Computed values

Calculations on RhSn (P63/mmc) with HSE06 (remark: without LO-TO splitting) yield a top zone-centre optical mode of 214 cm-1. Calculations on TaNi (P4/nmm) (on the lattice of TaPd) with LDA yield an electronic density of states near the Fermi level (within about 0.2 eV) of 0.600 states/eV per atom and a ⟨v<sub>F</sub>⟩ of 4.046 10⁵ m/s. With r2SCAN, we obtain for monoclinic silver(I) carbonate (at 12 GPa) a longest O–X distance (X = first-shell neighbor) of 1.298 Å and a relative volume change of -13.44 %. With PBEsol, we obtain for Mg2CdZnO4 (P-4m2) a Voigt–Reuss–Hill shear modulus of 34.15 GPa, a Hill-averaged Young's modulus of 93.75 GPa, a C<sub>11</sub> of 189.9 GPa, a C<sub>12</sub> of 68.98 GPa and a C<sub>13</sub> of 111.7 GPa. With PBEsol, we obtain for GaInAu<sub>2</sub>Te<sub>4</sub> (#121) a frequency of the lowest Γ-point optical mode (negative values denote imaginary frequencies) of 19.10 cm-1. With MS-PBEl, we obtain for ZnCuBa<sub>2</sub> (#160) (at 1.5 GPa) an electronic density of states near the Fermi level (within about 0.2 eV) of 0.835 states/eV per atom and a ⟨v<sub>F</sub>⟩ of 3.902 10⁵ m/s. With MACE-MPA-0 (machine-learned potential), we obtain for Sr<sub>3</sub>BaO<sub>4</sub> (#65) an average volume per atom of 18.6 Å³ per atom. With HSE06, we obtain for Hf<sub>2</sub>GeN (#194) ((0001)-plane biaxial strain: -1.2%) an electronic density of states near the Fermi level (within about 0.2 eV) of 0.293 states/eV per atom, a strain energy E<sub>s</sub> of 3.068 meV/atom and an average of the two in-plane principal stresses (tension taken as positive) of -2.768 GPa. Calculations on PbInCuTe<sub>3</sub>Se (#1) (in the unit cell of CuInSnTe<sub>3</sub>Se) with PET-OMAD-S (machine-learned potential) yield a frequency of the lowest Γ-point optical mode (negative values denote imaginary frequencies) of 36.71 cm-1. With SevenNet-l3i5 (machine-learned potential), we obtain for Ga<sub>3</sub>InCo<sub>2</sub>Fe (#12) a transverse sound velocity v<sub>t</sub> of the polycrystalline aggregate of 2.401 km/s and a Θ<sub>D</sub> (elastic) of 329.1 K. Calculations on LiNaRb<sub>2</sub>Br<sub>4</sub> (#99) with r2SCAN yield an electron effective mass of 0.39 m_0. Calculations on Si<sub>3</sub>C (#12) (+1.5% (001) biaxial strain, out-of-plane dimension fixed) with HSE06 yield an electronic density of states near the Fermi level (within about 0.2 eV) of 0.112 states/eV per atom, a strain energy E<sub>s</sub> of 5.470 meV/atom and an average of the two in-plane principal stresses (tension taken as positive) of 3.850 GPa. With HSE06, we obtain for YLi<sub>2</sub>NaP<sub>2</sub> (#164) (in the unit cell of NaLi<sub>2</sub>YAs<sub>2</sub>) a calculated bandgap energy of 1.15 eV. With PET-OMat-S (machine-learned potential), we obtain for HfZnN<sub>2</sub> (#156) a heat of formation of -1.05 eV per atom. With PBEsol, we obtain for Nb<sub>3</sub>Ta<sub>3</sub>As<sub>3</sub>Sb<sub>2</sub>P (#5) a calculated bandgap energy of 0.00 eV. Calculations on CoTaO₃ (R3̄, No. 148) (on the lattice of CoVO3) with PBEsol+DMFT yield a maximum dynamically screened moment of a d shell in the paramagnetic state of 1.846 Bohr magnetons and a maximum short-time (τ = 0) d-shell moment of 1.927 Bohr magnetons.